DFT results

When V adatom on a free-standing 1H-WS<sub>2</sub> monolayer containing a single top-layer S vacancy is calculated with rev-vdW-DF2 on r2SCAN+rVV10 geometries (remark: not checked against measurements; from below, a trap on the path costs more to leave), the out-of-plane diffusion barrier across the sheet from the top side, from the landing site is 4.04 eV and the permeation barrier through the sheet from the lower side, relative to the adsorption site where the atom lands is 2.34 eV.
We ran LAK on r2SCAN geometries on an O atom (bonded to 1 In, 1 Ga and 1 Zn at 1.86 to 2.11 Å) in low-density non-crystalline InGaZnO<sub>4</sub> (mass density 5.24 g/cm³) (defect-free, quenched sample 8) (remark: such values missed their lab check; a learned potential made the glass) and found that its ¹⁷O QCC (C_Q) is 2.95 MHz.
We ran ωB97M(2) with measured sublimation enthalpies and rev-vdW-DF2's formation energy of the solid on NiSi<sub>2</sub> deposition via Ni(PF<sub>3</sub>)<sub>4</sub>(g) + 2 SiCl<sub>4</sub>(g) + 4 H<sub>2</sub>(g) → NiSi<sub>2</sub>(s) + 4 PF<sub>3</sub>(g) + 8 HCl(g) (remark: the same calculation in ωB97M-V missed its lab check) and found that its reaction enthalpy at 298 K is 8.58 eV.
We ran ωB97X-D3(BJ) on the gas-phase protolysis Ru(C2H5)Cp(CO)2 + HCOOH → Ru(HCOO)Cp(CO)2 + C2H6 and found that its S(products) − S(reactants) at 298 K and 1 bar is -20.4 J/(mol K) and its vibrational zero-point term in Δ<sub>r</sub>H is -2.6 kJ mol⁻¹.
When the conversion of an adsorbed C6 ring into an adsorbed C6 chain on Rh(211) (chain-C6: a chain of bare carbon atoms, ring-C6: a ring of bare carbon atoms) is calculated with optB88-vdW//rev-vdW-DF2 (remark: the same calculation in rev-vdW-DF2 missed its lab check), the barrier height from the adsorbed reactant to the transition state is 0.66 eV.
When an O atom (bonded to Mo, and to Al of the surface; one of 2 alike) of intact adsorbed MoO2Cl2 on bare NiAl(110) surface (coverage 1.08 per nm²) is calculated with PBEsol ΔSCF on r2SCAN+rVV10 geometries (remark: not checked against measurements), the BE(O 1s) + Φ(adsorbate-free surface) − BE(O 1s, O bonded to Mo in MoO<sub>2</sub>Cl<sub>2</sub> gas) is -3.50 eV.
When CHCOH(a) → COH(a) + CH(a) on the nickel (111) surface is calculated with harmonic transition-state theory on optB88-vdW//rev-vdW-DF2 (remark: the same calculation in rev-vdW-DF2 missed its lab check on barriers), the lg(k<sub>fwd</sub>/s⁻¹) at 200 °C is 3.1, the lg(k<sub>fwd</sub>/s⁻¹) at 300 °C is 4.9, the lg(k<sub>fwd</sub>/s⁻¹) at 400 °C is 6.1, the common logarithm of the rate constant of the back reaction in s⁻¹ per site, at 300 °C and unit coverages is 3.7 and the log10 of the probability of reaction per surface impingement from the gas at 300 °C is 0.0.
When interstitial O at the asymmetric 52.2° grain boundary (3 -4 0)/(2 -11 10) (Σ75) in bcc W (site ranked 1 of 117 from the most stable by a learned potential, 0.66 solute atoms per nm²) is calculated with DFT-r2SCAN (remark: not checked against measurements), the solute segregation energy with respect to the most stable solute site in bulk W (negative for attraction) is -3.78 eV.